Na3LaY2Te6 (space group C2/m) | r2SCAN+rVV10 | elastic constant (C11): 69.0 GPa | elastic constant (C12): 19.4 GPa | elastic constant (C13): 19.6 GPa | elastic constant (C22): 69.2 GPa | elastic constant (C23): 19.7 GPa | elastic constant (C33): 45.4 GPa